Calculated properties

Within HSE06 with spin–orbit coupling, In₂SiS₃ (space group P1̄) is found to have a undoped conductivity over relaxation time (best conducting, 600 K) of 0.00070 ×10¹⁸ per Ω m s, a undoped conductivity over relaxation time (best conducting, 900 K) of 0.032 ×10¹⁸ per Ω m s, a undoped conductivity over relaxation time (second, 600 K) of 0.00041 ×10¹⁸ per Ω m s, a undoped conductivity over relaxation time (second, 900 K) of 0.018 ×10¹⁸ per Ω m s, a undoped conductivity over relaxation time (third, 600 K) of 8.1e-05 ×10¹⁸ per Ω m s and a undoped conductivity over relaxation time (third, 900 K) of 0.0041 ×10¹⁸ per Ω m s.
Ag₂HgSiTeSe₃ (space group Cm) was studied in HSE06 with spin–orbit coupling, where its undoped conductivity over relaxation time (600 K) equals 0.0023 ×10¹⁸ per Ω m s and its undoped conductivity over relaxation time (900 K) equals 0.056 ×10¹⁸ per Ω m s.
Within r2SCAN with spin–orbit coupling, CuHg2AlSe4 (space group I-4) (remark: The undoped crystal's own electrons and holes change the coefficient by 10 μV/K or more up to 10¹⁸ per cm³ at 300 K, up to 10¹⁹ at 600 K and up to 10²⁰ at 900 K, and the second set's often at heavier doping and lower temperature too. Those values, of which some even have their sign reversed, hang on the gap, and on giving electrons and holes the same relaxation time. r2SCAN usually makes a gap too narrow. HSE06 gives these bands a gap of 0.82 eV) is found to have a undoped conductivity over relaxation time (300 K) of 0.088 ×10¹⁸ per Ω m s, a undoped conductivity over relaxation time (600 K) of 0.75 ×10¹⁸ per Ω m s and a undoped conductivity over relaxation time (900 K) of 1.9 ×10¹⁸ per Ω m s.
Within HSE06 with spin–orbit coupling, GeSb₂Se₄ (space group R3m) is found to have a undoped conductivity over relaxation time (300 K) of 0.32 ×10¹⁸ per Ω m s, a undoped conductivity over relaxation time (600 K) of 1.5 ×10¹⁸ per Ω m s and a undoped conductivity over relaxation time (900 K) of 3.5 ×10¹⁸ per Ω m s.
AgCuGa₂O₄ (space group P6̄m2) was studied in r2SCAN with spin–orbit coupling (remark: The undoped crystal's own electrons and holes change the coefficient by 10 μV/K or more up to 10¹⁹ per cm³ at 600 K and up to 10²⁰ at 900 K, and the second set's often at heavier doping and lower temperature too. Those values, of which some even have their sign reversed, hang on the gap, and on giving electrons and holes the same relaxation time. r2SCAN usually makes a gap too narrow. HSE06 gives these bands a gap of 1.64 eV), where its undoped conductivity over relaxation time (a, 600 K) equals 0.039 ×10¹⁸ per Ω m s, its undoped conductivity over relaxation time (a, 900 K) equals 0.42 ×10¹⁸ per Ω m s, its undoped conductivity over relaxation time (c, 600 K) equals 0.046 ×10¹⁸ per Ω m s and its undoped conductivity over relaxation time (c, 900 K) equals 0.48 ×10¹⁸ per Ω m s.
WMo2Te2Se4 (space group P3m1) was studied in HSE06 with spin–orbit coupling, where its undoped conductivity over relaxation time (a, 600 K) equals 0.014 ×10¹⁸ per Ω m s and its undoped conductivity over relaxation time (a, 900 K) equals 0.18 ×10¹⁸ per Ω m s.
Within r2SCAN with spin–orbit coupling, BiScSe₃ (space group P2₁/m) (remark: The undoped crystal's own electrons and holes change the coefficient by 10 μV/K or more up to 10¹⁸ per cm³ at 600 K and up to 10¹⁹ at 900 K, and the second set's often at heavier doping and lower temperature too. Those values hang on the gap, and on giving electrons and holes the same relaxation time. r2SCAN usually makes a gap too narrow. HSE06 gives these bands a gap of 0.84 eV) is found to have a undoped conductivity over relaxation time (300 K) of 1e-05 ×10¹⁸ per Ω m s, a undoped conductivity over relaxation time (600 K) of 0.012 ×10¹⁸ per Ω m s and a undoped conductivity over relaxation time (900 K) of 0.15 ×10¹⁸ per Ω m s.
ScNbIr₂Sb₂ (space group Pmn2₁) was studied in r2SCAN with spin–orbit coupling (remark: The undoped crystal's own electrons and holes change the coefficient by 10 μV/K or more up to 10¹⁸ per cm³ at 600 K and up to 10¹⁹ at 900 K, and the second set's often at heavier doping and lower temperature too. Those values, of which some even have their sign reversed, hang on the gap, and on giving electrons and holes the same relaxation time. HSE06 gives these bands a gap of 0.94 eV), where its undoped conductivity over relaxation time (a, 300 K) equals 8.7e-05 ×10¹⁸ per Ω m s, its undoped conductivity over relaxation time (a, 600 K) equals 0.046 ×10¹⁸ per Ω m s, its undoped conductivity over relaxation time (a, 900 K) equals 0.46 ×10¹⁸ per Ω m s, its undoped conductivity over relaxation time (b, 300 K) equals 1.8e-05 ×10¹⁸ per Ω m s, its undoped conductivity over relaxation time (b, 600 K) equals 0.0087 ×10¹⁸ per Ω m s and its undoped conductivity over relaxation time (b, 900 K) equals 0.080 ×10¹⁸ per Ω m s.
Sr₂GaGeN (space group P2₁/m) was studied in r2SCAN with spin–orbit coupling (remark: The undoped crystal's own electrons and holes change the coefficient by 10 μV/K or more up to 10¹⁸ per cm³ at 300 K, up to 10¹⁹ at 600 K and up to 10²⁰ at 900 K, and the second set's often at heavier doping and lower temperature too. Those values hang on the gap, and on giving electrons and holes the same relaxation time. r2SCAN usually makes a gap too narrow. HSE06 gives these bands a gap of 0.50 eV), where its undoped conductivity over relaxation time (third, 300 K) equals 0.010 ×10¹⁸ per Ω m s, its undoped conductivity over relaxation time (third, 600 K) equals 0.21 ×10¹⁸ per Ω m s and its undoped conductivity over relaxation time (third, 900 K) equals 0.69 ×10¹⁸ per Ω m s.
LiTbGe (space group P6̄2m) was studied in r2SCAN with spin–orbit coupling (remark: The undoped crystal's own electrons and holes change the coefficient by 10 μV/K or more up to 10²⁰ per cm³ at 300 K, up to 10²⁰ at 600 K and up to 10²¹ at 900 K, and the second set's often at heavier doping and lower temperature too. Those values, of which some even have their sign reversed, hang on the overlap, and on giving electrons and holes the same relaxation time. r2SCAN can close a real gap. In the DFT code and without spin-orbit coupling, HSE06 gives these bands no gap), where its undoped conductivity over relaxation time (300 K) equals 9.8 ×10¹⁸ per Ω m s, its undoped conductivity over relaxation time (600 K) equals 15 ×10¹⁸ per Ω m s and its undoped conductivity over relaxation time (900 K) equals 21 ×10¹⁸ per Ω m s.
Within r2SCAN with spin–orbit coupling, marcasite-type RuP₂ (remark: The undoped crystal's own electrons and holes change the coefficient by 10 μV/K or more up to 10¹⁸ per cm³ at 600 K and up to 10¹⁹ at 900 K, and the second set's often at heavier doping and lower temperature too. Those values hang on the gap, and on giving electrons and holes the same relaxation time. r2SCAN usually makes a gap too narrow. HSE06 gives these bands a gap of 1.05 eV) is found to have a undoped conductivity over relaxation time (300 K) of 2.1e-05 ×10¹⁸ per Ω m s, a undoped conductivity over relaxation time (600 K) of 0.026 ×10¹⁸ per Ω m s and a undoped conductivity over relaxation time (900 K) of 0.37 ×10¹⁸ per Ω m s.
Within r2SCAN with spin–orbit coupling, Sr₃As₂ (space group Pnma) (remark: The undoped crystal's own electrons and holes change the coefficient by 10 μV/K or more up to 10¹⁸ per cm³ at 900 K, and the second set's often at heavier doping and lower temperature too. Those values hang on the gap, and on giving electrons and holes the same relaxation time. r2SCAN usually makes a gap too narrow. HSE06 gives these bands a gap of 1.38 eV) is found to have a undoped conductivity over relaxation time (600 K) of 2.7e-05 ×10¹⁸ per Ω m s and a undoped conductivity over relaxation time (900 K) of 0.0027 ×10¹⁸ per Ω m s.
ZrGeTeSe₃ (space group Cmc2₁) was studied in HSE06 with spin–orbit coupling, where its undoped conductivity over relaxation time (600 K) equals 0.0012 ×10¹⁸ per Ω m s and its undoped conductivity over relaxation time (900 K) equals 0.033 ×10¹⁸ per Ω m s.
Ba3Hf2Se7 (space group I4/mmm) was studied in r2SCAN with spin–orbit coupling (remark: The undoped crystal's own electrons and holes change the coefficient by 10 μV/K or more up to 10¹⁸ per cm³ at 600 K and up to 10¹⁹ at 900 K, and the second set's often at heavier doping and lower temperature too. Those values, of which some even have their sign reversed, hang on the gap, and on giving electrons and holes the same relaxation time. r2SCAN usually makes a gap too narrow. HSE06 gives these bands a gap of 0.94 eV), where its undoped conductivity over relaxation time (300 K) equals 2.3e-05 ×10¹⁸ per Ω m s, its undoped conductivity over relaxation time (600 K) equals 0.024 ×10¹⁸ per Ω m s and its undoped conductivity over relaxation time (900 K) equals 0.32 ×10¹⁸ per Ω m s.
Within r2SCAN with spin–orbit coupling, Ba₂Cu₂S₃ (space group C2/m) (remark: The undoped crystal's own electrons and holes change the coefficient by 10 μV/K or more up to 10¹⁸ per cm³ at 600 K and up to 10¹⁹ at 900 K, and the second set's often at heavier doping and lower temperature too. Those values, of which some even have their sign reversed, hang on the gap, and on giving electrons and holes the same relaxation time. r2SCAN usually makes a gap too narrow. HSE06 gives these bands a gap of 1.49 eV) is found to have a undoped conductivity over relaxation time (best conducting, 600 K) of 0.012 ×10¹⁸ per Ω m s, a undoped conductivity over relaxation time (best conducting, 900 K) of 0.21 ×10¹⁸ per Ω m s, a undoped conductivity over relaxation time (second, 600 K) of 0.0098 ×10¹⁸ per Ω m s, a undoped conductivity over relaxation time (second, 900 K) of 0.17 ×10¹⁸ per Ω m s, a undoped conductivity over relaxation time (third, 600 K) of 0.0083 ×10¹⁸ per Ω m s and a undoped conductivity over relaxation time (third, 900 K) of 0.13 ×10¹⁸ per Ω m s.
Ge₂AsS₂ (space group C2/m) was studied in r2SCAN with spin–orbit coupling (remark: The undoped crystal's own electrons and holes change the coefficient by 10 μV/K or more up to 10²¹ per cm³ at 300 K, up to 10²¹ at 600 K and up to 10²¹ at 900 K, and the second set's often at heavier doping and lower temperature too. Those values hang on the overlap, and on giving electrons and holes the same relaxation time. r2SCAN can close a real gap. HSE06 gives these bands no gap), where its undoped conductivity over relaxation time (third, 300 K) equals 4.1 ×10¹⁸ per Ω m s, its undoped conductivity over relaxation time (third, 600 K) equals 4.1 ×10¹⁸ per Ω m s and its undoped conductivity over relaxation time (third, 900 K) equals 4.1 ×10¹⁸ per Ω m s.
SrYCuTeS₂ (space group Cmcm) was studied in HSE06 with spin–orbit coupling, where its undoped conductivity over relaxation time (900 K) equals 0.0013 ×10¹⁸ per Ω m s.
Within r2SCAN with spin–orbit coupling, antiperovskite Ca₃SnO (remark: The undoped crystal's own electrons and holes change the coefficient by 10 μV/K or more up to 10¹⁸ per cm³ at 300 K, up to 10¹⁹ at 600 K and up to 10¹⁹ at 900 K, and the second set's often at heavier doping and lower temperature too. Those values hang on the gap, and on giving electrons and holes the same relaxation time. r2SCAN usually makes a gap too narrow. HSE06 gives these bands a gap of 0.23 eV) is found to have a undoped conductivity over relaxation time (300 K) of 0.64 ×10¹⁸ per Ω m s, a undoped conductivity over relaxation time (600 K) of 2.0 ×10¹⁸ per Ω m s and a undoped conductivity over relaxation time (900 K) of 3.9 ×10¹⁸ per Ω m s.
AgCuCdSiSe4 (space group I-4) was studied in HSE06 with spin–orbit coupling, where its undoped conductivity over relaxation time (a, 900 K) equals 0.0017 ×10¹⁸ per Ω m s and its undoped conductivity over relaxation time (c, 900 K) equals 0.0015 ×10¹⁸ per Ω m s.
CaPdBN (space group P4/nmm) was studied in r2SCAN with spin–orbit coupling (remark: The undoped crystal's own electrons and holes change the coefficient by 10 μV/K or more up to 10²⁰ per cm³ at 300 K, up to 10²¹ at 600 K and up to 10²¹ at 900 K, and the second set's often at heavier doping and lower temperature too. Those values, of which some even have their sign reversed, hang on the overlap, and on giving electrons and holes the same relaxation time. r2SCAN can close a real gap. HSE06 gives these bands no gap), where its undoped conductivity over relaxation time (300 K) equals 60 ×10¹⁸ per Ω m s, its undoped conductivity over relaxation time (600 K) equals 74 ×10¹⁸ per Ω m s and its undoped conductivity over relaxation time (900 K) equals 92 ×10¹⁸ per Ω m s.
Within HSE06 with spin–orbit coupling, K₂NaGaAs₂ (space group Ibam) is found to have a undoped conductivity over relaxation time (a, 900 K) of 0.00027 ×10¹⁸ per Ω m s, a undoped conductivity over relaxation time (b, 900 K) of 0.00020 ×10¹⁸ per Ω m s and a undoped conductivity over relaxation time (c, 900 K) of 0.00032 ×10¹⁸ per Ω m s.
AgIn5Se4S4 (space group P-42m) was studied in r2SCAN with spin–orbit coupling (remark: The undoped crystal's own electrons and holes change the coefficient by 10 μV/K or more up to 10¹⁸ per cm³ at 600 K and up to 10¹⁹ at 900 K, and the second set's often at heavier doping and lower temperature too. Those values, of which some even have their sign reversed, hang on the gap, and on giving electrons and holes the same relaxation time. r2SCAN usually makes a gap too narrow. HSE06 gives these bands a gap of 1.21 eV), where its undoped conductivity over relaxation time (a, 600 K) equals 0.014 ×10¹⁸ per Ω m s, its undoped conductivity over relaxation time (a, 900 K) equals 0.20 ×10¹⁸ per Ω m s, its undoped conductivity over relaxation time (c, 600 K) equals 0.011 ×10¹⁸ per Ω m s and its undoped conductivity over relaxation time (c, 900 K) equals 0.15 ×10¹⁸ per Ω m s.
HgCdOSe (space group Pca2₁) was studied in r2SCAN with spin–orbit coupling (remark: The undoped crystal's own electrons and holes change the coefficient by 10 μV/K or more up to 10²⁰ per cm³ at 300 K, up to 10²¹ at 600 K and up to 10²¹ at 900 K, and the second set's often at heavier doping and lower temperature too. Those values, of which some even have their sign reversed, hang on the overlap, and on giving electrons and holes the same relaxation time. r2SCAN can close a real gap. HSE06 gives these bands a gap of 0.16 eV), where its undoped conductivity over relaxation time (c, 300 K) equals 2.2 ×10¹⁸ per Ω m s, its undoped conductivity over relaxation time (c, 600 K) equals 4.3 ×10¹⁸ per Ω m s and its undoped conductivity over relaxation time (c, 900 K) equals 6.8 ×10¹⁸ per Ω m s.
Within HSE06 with spin–orbit coupling, Ag₂ZnSnTe₃S (space group Cm) is found to have a undoped conductivity over relaxation time (third, 300 K) of 0.00027 ×10¹⁸ per Ω m s, a undoped conductivity over relaxation time (third, 600 K) of 0.040 ×10¹⁸ per Ω m s and a undoped conductivity over relaxation time (third, 900 K) of 0.29 ×10¹⁸ per Ω m s.